a-HfO2 (6.7 OH/nm²), octylphosphonic acid adsorbed, 2.39 nm² supercell
functional: rev-vdW-DF2//r²SCAN+rVV10
remark: not checked against measurements; one patch of a glass that a learned potential made
energy change on adsorption of the intact molecule (negative if bound): -2.06 eV

clean TiN(100), reaction RuO4 → RuO3* + O* at a full inhibitor layer of methanethiol (bound by MeSH → CH3S* + ½ H2; 6.2 per nm²), lateral cell area 1.78 nm², under 10 Pa of gas
functional: transition-state theory on r²SCAN+rVV10
remark: not checked against measurements; from a constrained structure, not a true saddle; includes a rearrangement of the surface; with estimated vibrations
log10 of the reverse rate constant in s⁻¹ at 250 °C: 12.5

bare Ru(0001), bis(acetylacetonato)dioxomolybdenum adsorbed, 1.57 nm² cell, gas at 10 Pa
functional: transition-state theory on r²SCAN+rVV10
remark: a bond of the adsorbed molecule is much longer than in the gas
base-10 logarithm of the equilibrium fractional coverage of the intact adsorbate at 250 °C, without reactions: 0.0

bare tungsten(110), reaction C3H7O* + H2O → iPrOH + OH* at a full inhibitor layer of isopropanol (bound by iPrOH → C3H7O* + ½ H2; 4.0 per nm²), 1.48 nm² supercell
functional: optB88-vdW//r²SCAN+rVV10
remark: r2SCAN+rVV10 missed its lab check on layers' densities and losses
ΔE_rxn (separated reactants → adsorbed products): -0.37 eV
energy of the separated products relative to the separated reactants: 0.70 eV
ΔE, separated reactants → separated products, annealed surface: 0.47 eV
energy cost of desorbing the volatile by-product: 1.07 eV

bare molybdenum(110), reaction MoO2Cl2 → MoOCl2* + O* at a full inhibitor layer of 1-octanethiol (bound by OctSH → C8H17S* + ½ H2; 5.9 per nm²), less one molecule per cell,, 1.54 nm² supercell
functional: r²SCAN+rVV10
remark: not checked against measurements; the inhibitors move aside, over an unknown barrier; the reference layer relaxed to a lower form; the top may be a constrained point on the way into the layer
ΔE‡ relative to the separated reactants: -0.12 eV
transition-state energy difference between the inhibited and uninhibited surfaces (inhibited − uninhibited, each at its best site): 5.04 eV

bare copper(111), reaction Ru(EtCp)(dmpd) → Ru(dmpd)* + EtCp* (Ru(EtCp)(dmpd) = (2,4-dimethylpentadienyl)(ethylcyclopentadienyl)ruthenium) at a full inhibitor layer of 3-hexyne (bound by hexyne → C6H9* + ½ H2; 2.7 per nm²), lateral cell area 1.48 nm², under 10 Pa of gas
functional: transition-state theory on optB88-vdW//r²SCAN+rVV10
remark: not checked against measurements; a surface atom is drawn up, over an unknown barrier; from a constrained structure, not a true saddle; the final products' energy is unknown; with estimated vibrations
log₁₀ of the net reaction rate per surface site (s⁻¹) at 150 °C, side reactions ignored: -28.8
log₁₀ of the net reaction rate per surface site (s⁻¹) at 250 °C, side reactions ignored: -23.6
log₁₀ of the net reaction rate per surface site (s⁻¹) at 350 °C, side reactions ignored: -20.0

bare iridium(111), tetrakis(dimethylamido)hafnium adsorbed on a full inhibitor layer of aniline (bound by aniline → aniline*; 1.3 per nm²), 1.59 nm² supercell
functional: rev-vdW-DF2//r²SCAN+rVV10
remark: not checked against measurements
energy change on adsorption of the intact molecule (negative if bound): -1.08 eV

a-Si3N4 (F: 4.3 nm⁻², NH: 4.3 nm⁻²), reaction Ru(PhEt)(Et-chd) → Ru(PhEt)* + Et-chd (Ru(PhEt)(Et-chd) = (1-ethyl-1,4-cyclohexadiene)(ethylbenzene)ruthenium), 1.16 nm² supercell
functional: rev-vdW-DF2//r²SCAN+rVV10
remark: not checked against measurements; its edge-sharing tetrahedra may be unusually reactive; one patch of a glass that a learned potential made; the slab has a lower form
ΔE_rxn (separated reactants → adsorbed products): 0.05 eV
energy of the separated products relative to the separated reactants: 0.49 eV
energy cost of desorbing the volatile by-product: 0.44 eV

bare platinum(111), reaction MoO2Cl2 → MoO2Cl* + Cl* at a full inhibitor layer of pyridine (bound by pyridine → C5H4N* + ½ H2; 4.2 per nm²), lateral cell area 1.67 nm², under 10 Pa of gas
functional: transition-state theory on rev-vdW-DF2//r²SCAN+rVV10
remark: not checked against measurements; from a constrained structure, not a true saddle; the adsorbed precursor is ionized, so this holds only at about one per cell; the inhibitors move aside, over an unknown barrier; the product can fall back, so it assumes a further step that takes 1 s; the top may be a constrained point on the way into the layer; with estimated vibrations
log₁₀ of the net reaction rate per surface site (s⁻¹) at 250 °C, side reactions ignored: -10.3
log₁₀ of the net reaction rate per surface site (s⁻¹) at 400 °C, side reactions ignored: -10.9
log₁₀ of the net reaction rate per surface site (s⁻¹) at 550 °C, side reactions ignored: -11.2

clean distorted cubic-phase TaN(100), reaction RuCpEt(CO)2 → Ru(C5H5)(CO)2* + Et* (RuCpEt(CO)2 = dicarbonyl(cyclopentadienyl)(ethyl)ruthenium), 1.54 nm² supercell
functional: r²SCAN+rVV10
remark: this method missed its lab check on barriers; a structure isn't fully relaxed; the ideal slab's distortion is peculiar to this cell
energy barrier with respect to the adsorbed state: 0.58 eV
ΔE‡ relative to the separated reactants: -2.40 eV

disordered RuO2/Ru(0001) with 3.8 OH nm⁻², a stand-in for ruthenium's native oxide, reaction O-H* + Zr(NMe2)4 → O-Zr(NMe2)3* + HNMe2 (Zr(NMe2)4 = tetrakis(dimethylamido)zirconium), lateral cell area 1.57 nm², under 10 Pa of gas
functional: transition-state theory on optB88-vdW//r²SCAN+rVV10
remark: r2SCAN+rVV10 missed its lab check on sticking probabilities; includes a change of the surface's moments; includes a rearrangement of the surface; its electronic state is in doubt; one patch of a glass that a learned potential made
log₁₀ of the net reaction rate per surface site (s⁻¹) at 150 °C, side reactions ignored: 4.2
log₁₀ of the net reaction rate per surface site (s⁻¹) at 250 °C, side reactions ignored: 4.1
log₁₀ of the net reaction rate per surface site (s⁻¹) at 350 °C, side reactions ignored: 4.1
log₁₀ of the net reaction rate per surface site (s⁻¹) at 450 °C, side reactions ignored: 4.1

clean, unfunctionalized surface of amorphous Al2O3, tetrakis(tert-butoxo)hafnium adsorbed, 1.11 nm² supercell
functional: r²SCAN+rVV10
remark: crowded by its periodic images; one patch of a glass that a learned potential made
energy change on adsorption of the intact molecule (negative if bound): -3.88 eV

Co native oxide surface model: wurtzite CoO(0001), 5.7 OH/nm², all bridging, reaction O-[C6H11]* + MoO2Cl2 → O-MoOCl2(O[C6H11])* at a full inhibitor layer of 3-hexyne (bound by hexyne + H* → C6H11*; 2.8 per nm²), 1.40 nm² supercell
functional: HSE06-D3(BJ)//r²SCAN+rVV10
remark: not checked against measurements
ΔE_rxn (separated reactants → adsorbed products): -0.32 eV

a-SiO2 (4.1 OH/nm²), reaction O-H* + MoO2Cl2 → O-MoO2Cl* + HCl at a full inhibitor layer of butanoic acid (bound by nPrCOOH + OH* → C4H7O2* + H2O; 3.4 per nm²), lateral cell area 1.45 nm², under 10 Pa of gas
functional: transition-state theory on r²SCAN+rVV10
remark: not checked against measurements; an unconfirmed saddle; one patch of a glass that a learned potential made; the slab has a lower form; with estimated vibrations
log10 k_fwd (k_fwd in s⁻¹, adsorbed reactant) at 400 °C: 1.3

amorphous WO3 slab with a surface OH density of 4.1 per nm², modeling the native oxide on tungsten, reaction O-[C6H11]* + MoO2Cl2 → O-MoOCl2(O[C6H11])* at a full inhibitor layer of 3-hexyne (bound by hexyne + H* → C6H11*; 2.7 per nm²), less one molecule per cell,, 1.46 nm² supercell
functional: r²SCAN+rVV10
remark: not checked against measurements; one patch of a glass that a learned potential made
ΔE‡ relative to the separated reactants: 1.21 eV
energy barrier with respect to the adsorbed state: 1.86 eV
ΔE_rxn (separated reactants → adsorbed products): -0.39 eV

amorphous MoO3 slab with a surface OH density of 4.1 per nm², modeling the native oxide on molybdenum, reaction Ru(tmm)(CO)3 → Ru(tmm)(CO)2* + CO (Ru(tmm)(CO)3 = tricarbonyl(trimethylenemethane)ruthenium) at a full inhibitor layer of acetic acid (bound by AcOH + OH* → C2H3O2* + H2O; 4.1 per nm²), less one molecule per cell,, lateral cell area 1.46 nm², under 10 Pa of gas
functional: transition-state theory on optB88-vdW//r²SCAN+rVV10
remark: not checked against measurements; a structure isn't fully relaxed; from a constrained structure, not a true saddle; one patch of a glass that a learned potential made; the reference layer relaxed to a lower form; with estimated vibrations
log10 k_fwd (k_fwd in s⁻¹, adsorbed reactant) at 250 °C: -2.1

bare Cu(111) versus bare amorphous HfO2, initial uptake of methoxo(methyl)bis(methylcyclopentadienyl)hafnium with no inhibitor, precursor at 10 Pa
functional: transition-state theory on optB88-vdW//r²SCAN+rVV10 (no better than guessing on published processes)
remark: r2SCAN+rVV10 missed its lab check on sticking probabilities; first steps on ideal surfaces, not a film's selectivity; one patch of a glass that a learned potential made; the limits are for a further step that takes 1 s or no time; this approach missed its lab check on selectivity; uptake on Cu(111) may be too high; uptake on bare HfO2 may be too high
lower limit of the decadic logarithm of the Cu(111)/clean HfO2 uptake rate ratio at 150 °C: -10.3
lower limit of the decadic logarithm of the Cu(111)/clean HfO2 uptake rate ratio at 250 °C: -9.7
lower limit of the decadic logarithm of the Cu(111)/clean HfO2 uptake rate ratio at 350 °C: -9.3
upper limit of the uptake-rate contrast in decades, Cu(111) over bare HfO2, at 150 °C: -2.1
upper limit of the uptake-rate contrast in decades, Cu(111) over bare HfO2, at 250 °C: -3.1
upper limit of the uptake-rate contrast in decades, Cu(111) over bare HfO2, at 350 °C: -3.7

a-TiO2 (4.1 OH/nm²), reaction [C5H7O2]* + TiCl4 → Cl* + [C5H7O2]TiCl3* at a full inhibitor layer of acetylacetone (enol) (bound by Hacac + OH* → C5H7O2* + H2O; 2.0 per nm²), less one molecule per cell,, 1.46 nm² supercell
functional: ωB97M-V//r²SCAN+rVV10
remark: not checked against measurements; one patch of a glass that a learned potential made
ΔE_rxn (separated reactants → adsorbed products): -0.51 eV